Simulation summary

[HSE12s] ordered Sn0.5Ge0.1875Si0.3125 (No. 6), P_{Si} defect (site 3 of 5), 1 out of 10: electronic density of states near the Fermi level (within about 0.4 eV) = 0.112 states/eV per atom
[GW (G0W0 from PBEsol)] ordered GaSe0.5S0.5 (No. 10), two-dimensional crystal, 1 ML: calculated lowest direct band-gap energy E_dir = 3.847 eV
[optB88-vdW] VO2 (Cmcm) (remark: doubtful: it includes the strain energy of another functional's geometry): formation energy from the elements = -2.60 eV per atom [observed: VO2 (P21/c): formation enthalpy = -2.47 eV/atom (298 K)]
[HSEsol] MoGe2O6 (No. 15), (0 0 1) slab, 7.9 Å slab (remark: doubtful: the run may have ended in a false, metastable or unconverged electronic or spin state): calculated E_g = 0.00 eV
[r2SCAN] Co2NiCu5 (No. 25), Co_{Cu} (q = 0) defect (site 4 of 5), cell size N_atoms = 32: electronic density of states near the Fermi level (within about 0.4 eV) = 0.610 states/eV per atom, spin polarization P close to the Fermi level = -46.75 %, total spin moment per cell = 17.42 Bohr magnetons, maximum local spin moment = 1.957 Bohr magnetons
[HSEsol] EuCdPb (P63mc), (11-20) surface, 5.0 Å film (remark: doubtful): EA = 3.31 eV
[r2SCAN] NiZrP2 (No. 129), B_{P} defect (8-fold site), 1 out of 16: electronic density of states near the Fermi level (within about 0.4 eV) = 0.581 states/eV per atom
[r2SCAN] CsK2YbP2O8 (No. 164), Vac_{K} (q = 0) defect, cell size N_atoms = 28 (remark: 4f levels left out; 4f moments left out): total spin moment per cell = 3 Bohr magnetons, maximum local spin moment = 0.461 Bohr magnetons
[r2SCAN] Cr4Ga (No. 87) (remark: doubtful: the average over energy may be far from the value at the Fermi level itself, and can even change the other way): electronic density of states near the Fermi level (within about 0.4 eV) = 0.632 states/eV per atom
[TM] La2Ir, (10-10) slab, about 11 Å thick, with lutetium in place of the outermost lanthanum: electronic density of states near the Fermi level (within about 0.2 eV) = 0.738 states/eV per atom
[r2SCAN] MoP2 (No. 36), Y_{Mo} defect, 1 out of 12: electronic density of states near the Fermi level (within about 0.4 eV) = 0.236 states/eV per atom
[r2SCAN-L] orthorhombic PdSi, Pt_{Pd} defect, 1 out of 16: electronic density of states near the Fermi level (within about 0.4 eV) = 0.280 states/eV per atom
[HISS] BiTe2 (No. 12): calculated E_g = 0.89 eV
[r2SCAN] Ba5Se3STe (No. 44): mean atomic volume = 37.4 Å³/atom
[PBEsol] K2NiF4-type Sr2VO4, (1 0 0) slab, 7.6 Å slab: electronic density of states near the Fermi level (within about 0.2 eV) = 0.280 states/eV per atom, spin polarization P close to the Fermi level = 70.09 %, maximum local spin moment = 0.890 Bohr magnetons
[mBEEF] Ag2CdSiSeTe3 (No. 8), Vac_{Si} (q = 0) defect, vs. pure elements, 32 atoms/cell (remark: doubtful: it includes the strain energy of another functional's geometry): energy of formation = 2.77 eV
[PET-OMAD-S (machine-learned potential)] YGaN2 (No. 156), (11-20) slab, 5.3 Å slab: surface energy = 1.02 J/m2
[PBEsol] TaFeSi (No. 62): electronic density of states near the Fermi level (within about 0.4 eV) = 0.732 states/eV per atom
[r2SCAN] Hf4Mn2Ir4NiPtAl4 (No. 121): mean atomic volume = 15.0 Å³/atom
[LDA] LaMn6Sn4Ge2 (No. 191), (10-11) slab, 12.2 Å slab (remark: doubtful: it includes the strain energy of another functional's geometry): surface energy = 1.50 J/m2
[PBEsol] AlAs, Nb_{Al} defect, 1 out of 27: total spin moment per cell = 2 Bohr magnetons, maximum local spin moment = 1.167 Bohr magnetons
[PBEsol] LaYNi4Sn2 (No. 187), (11-20) slab, 6.5 Å slab: workfunction = 3.75 eV
[HSEsol] W2Sn2TeS7 (No. 1): calculated E_g = 0.00 eV
[HSE06] MgCd3S3Se (No. 156), (11-20) slab, 6.2 Å slab: calculated lowest direct band-gap energy E_dir = 3.033 eV